Computed values

## tetragonal Cu₃GaTe₄ in I4̄2m, spin-orbit: if heavy
Ziman's formula (on r2SCAN's electron-phonon coupling, with PBEsol's spin-orbit correction) results
(1/ρ)(dρ/dT) of the phonon-limited resistivity at 300 K in r2SCAN with any SOC correction: 0.349 % per K

## tetragonal Pd₃PtZn₄ in I4/mmm, spin-orbit: if heavy
Ziman's formula (on r2SCAN's electron-phonon coupling, with PBEsol's spin-orbit correction) results
(1/ρ)(dρ/dT) of the phonon-limited resistivity at 300 K in r2SCAN with any SOC correction: 0.351 % per K

## Pt3Te4 in P-3m1, spin-orbit: if heavy
Ziman's formula (on r2SCAN's electron-phonon coupling, with PBEsol's spin-orbit correction) results
(1/ρ)(dρ/dT) of the phonon-limited resistivity at 300 K in r2SCAN with any SOC correction: 0.347 % per K

## tetragonal WMo₂Tc₃Al in P4/mmm, spin-orbit: if heavy
Ziman's formula (on r2SCAN's electron-phonon coupling, with PBEsol's spin-orbit correction) results
(1/ρ)(dρ/dT) of the phonon-limited resistivity at 300 K in r2SCAN with any SOC correction: 0.378 % per K

## cubic BiIn₄Te₃ in Pm3̄m, spin-orbit: if heavy
Ziman's formula (on r2SCAN's electron-phonon coupling, with PBEsol's spin-orbit correction) results
(1/ρ)(dρ/dT) of the phonon-limited resistivity at 300 K in r2SCAN with any SOC correction: 0.341 % per K

## Lu2SbTe in R-3m, spin-orbit: if heavy
Ziman's formula (on r2SCAN's electron-phonon coupling, with PBEsol's spin-orbit correction) results
(1/ρ)(dρ/dT) of the phonon-limited resistivity at 300 K in r2SCAN with any SOC correction: 0.344 % per K

## B2 TiOs in Pm-3m, spin-orbit: if heavy
Ziman's formula (on r2SCAN's electron-phonon coupling, with PBEsol's spin-orbit correction) results
(1/ρ)(dρ/dT) of the phonon-limited resistivity at 300 K in r2SCAN with any SOC correction: 0.403 % per K

## cubic Hf₄Ni₃CuSn₄ in P4̄3m, spin-orbit: if heavy
Ziman's formula (on r2SCAN's electron-phonon coupling, with PBEsol's spin-orbit correction) results
(1/ρ)(dρ/dT) of the phonon-limited resistivity at 300 K in r2SCAN with any SOC correction: 0.365 % per K

## YTh2H6 in Immm, spin-orbit: if heavy
Ziman's formula (on r2SCAN's electron-phonon coupling, with PBEsol's spin-orbit correction) results
(1/ρ)(dρ/dT) of the phonon-limited resistivity at 300 K in r2SCAN with any SOC correction: 0.420 % per K

## hexagonal BiHf₄S₃ in P6̄m2, spin-orbit: if heavy
Ziman's formula (on r2SCAN's electron-phonon coupling, with PBEsol's spin-orbit correction) results
(1/ρ)(dρ/dT) of the phonon-limited resistivity at 300 K in r2SCAN with any SOC correction: 0.349 % per K

## TlOs2O2Br4 in Cmmm, spin-orbit: if heavy
Ziman's formula (on r2SCAN's electron-phonon coupling, with PBEsol's spin-orbit correction) results
(1/ρ)(dρ/dT) of the phonon-limited resistivity at 300 K in r2SCAN with any SOC correction: 0.372 % per K

## trigonal BiIn₃Te₂ in P3̄m1, spin-orbit: if heavy
Ziman's formula (on r2SCAN's electron-phonon coupling, with PBEsol's spin-orbit correction) results
(1/ρ)(dρ/dT) of the phonon-limited resistivity at 300 K in r2SCAN with any SOC correction: 0.341 % per K

## trigonal Hf₄ZrAl₃C₇ in P3m1, spin-orbit: if heavy
Ziman's formula (on r2SCAN's electron-phonon coupling, with PBEsol's spin-orbit correction) results
(1/ρ)(dρ/dT) of the phonon-limited resistivity at 300 K in r2SCAN with any SOC correction: 0.475 % per K

## tetragonal BiIn₃Te₄ in I4/mmm
Ziman's formula (on r2SCAN's electron-phonon coupling, with PBEsol's spin-orbit correction) results
(1/ρ)(dρ/dT) of the phonon-limited resistivity at 300 K in r2SCAN with any SOC correction: 0.339 % per K

## trigonal Lu₃BiSb₂ in P3̄m1, spin-orbit: if heavy
Ziman's formula (on r2SCAN's electron-phonon coupling, with PBEsol's spin-orbit correction) results
(1/ρ)(dρ/dT) of the phonon-limited resistivity at 300 K in r2SCAN with any SOC correction: 0.350 % per K

## Ta3Ru in Fm-3m, spin-orbit: if heavy
Ziman's formula (on r2SCAN's electron-phonon coupling, with PBEsol's spin-orbit correction) results
(1/ρ)(dρ/dT) of the phonon-limited resistivity at 300 K in r2SCAN with any SOC correction: 0.364 % per K

## V2WRe in P42/mmc
Ziman's formula (on r2SCAN's electron-phonon coupling, with PBEsol's spin-orbit correction) results
(1/ρ)(dρ/dT) of the phonon-limited resistivity at 300 K in r2SCAN with any SOC correction: 0.385 % per K

## cubic TaMo in Pm3̄m, spin-orbit: if heavy
Ziman's formula (on r2SCAN's electron-phonon coupling, with PBEsol's spin-orbit correction) results
(1/ρ)(dρ/dT) of the phonon-limited resistivity at 300 K in r2SCAN with any SOC correction: 0.370 % per K

## cubic KWO₃ in Pm3̄m, spin-orbit: if heavy
Ziman's formula (on r2SCAN's electron-phonon coupling, with PBEsol's spin-orbit correction) results
(1/ρ)(dρ/dT) of the phonon-limited resistivity at 300 K in r2SCAN with any SOC correction: 0.537 % per K

## orthorhombic Mg₈GeSb in Pmmm, spin-orbit: if heavy
Ziman's formula (on r2SCAN's electron-phonon coupling, with PBEsol's spin-orbit correction) results
(1/ρ)(dρ/dT) of the phonon-limited resistivity at 300 K in r2SCAN with any SOC correction: 0.364 % per K

## cubic LuHf₇Os₈ in Pm3̄m, spin-orbit: if heavy
Ziman's formula (on r2SCAN's electron-phonon coupling, with PBEsol's spin-orbit correction) results
(1/ρ)(dρ/dT) of the phonon-limited resistivity at 300 K in r2SCAN with any SOC correction: 0.357 % per K

## cubic La₃SnO in Pm3̄m
Ziman's formula (on r2SCAN's electron-phonon coupling, with PBEsol's spin-orbit correction) results
(1/ρ)(dρ/dT) of the phonon-limited resistivity at 300 K in r2SCAN with any SOC correction: 0.352 % per K

## hexagonal Y₂BiTe in P6₃/mmc, spin-orbit: if heavy
Ziman's formula (on r2SCAN's electron-phonon coupling, with PBEsol's spin-orbit correction) results
(1/ρ)(dρ/dT) of the phonon-limited resistivity at 300 K in r2SCAN with any SOC correction: 0.350 % per K

## Mg3Ta3W2Au4 in P4/mmm, spin-orbit: if heavy
Ziman's formula (on r2SCAN's electron-phonon coupling, with PBEsol's spin-orbit correction) results
(1/ρ)(dρ/dT) of the phonon-limited resistivity at 300 K in r2SCAN with any SOC correction: 0.347 % per K

## cubic Ta in Im3̄m
Ziman's formula (on r2SCAN's electron-phonon coupling, with PBEsol's spin-orbit correction) results
(1/ρ)(dρ/dT) of the phonon-limited resistivity at 300 K in r2SCAN with any SOC correction: 0.349 % per K

## Pd3TeSe3 in R3m, spin-orbit: if heavy
Ziman's formula (on r2SCAN's electron-phonon coupling, with PBEsol's spin-orbit correction) results
(1/ρ)(dρ/dT) of the phonon-limited resistivity at 300 K in r2SCAN with any SOC correction: 0.351 % per K

## WP in I41md
Ziman's formula (on r2SCAN's electron-phonon coupling, with PBEsol's spin-orbit correction) results
(1/ρ)(dρ/dT) of the phonon-limited resistivity at 300 K in r2SCAN with any SOC correction: 0.389 % per K

## Hf4GaSnC2 in P-6m2, spin-orbit: if heavy
Ziman's formula (on r2SCAN's electron-phonon coupling, with PBEsol's spin-orbit correction) results
(1/ρ)(dρ/dT) of the phonon-limited resistivity at 300 K in r2SCAN with any SOC correction: 0.374 % per K

## ZrSiTe in P4/nmm, spin-orbit: if heavy
Ziman's formula (on r2SCAN's electron-phonon coupling, with PBEsol's spin-orbit correction) results
(1/ρ)(dρ/dT) of the phonon-limited resistivity at 300 K in r2SCAN with any SOC correction: 0.394 % per K

## trigonal Na₂LuIn₃Te₆ in P3̄m1, spin-orbit: if heavy
Ziman's formula (on r2SCAN's electron-phonon coupling, with PBEsol's spin-orbit correction) results
(1/ρ)(dρ/dT) of the phonon-limited resistivity at 300 K in r2SCAN with any SOC correction: 0.341 % per K

## tetragonal AcMgCdAl₂ in I4̄m2, spin-orbit: if heavy
Ziman's formula (on r2SCAN's electron-phonon coupling, with PBEsol's spin-orbit correction) results
(1/ρ)(dρ/dT) of the phonon-limited resistivity at 300 K in r2SCAN with any SOC correction: 0.367 % per K

## tetragonal Li₃BiTe in P4/nmm, spin-orbit: if heavy
Ziman's formula (on r2SCAN's electron-phonon coupling, with PBEsol's spin-orbit correction) results
(1/ρ)(dρ/dT) of the phonon-limited resistivity at 300 K in r2SCAN with any SOC correction: 0.345 % per K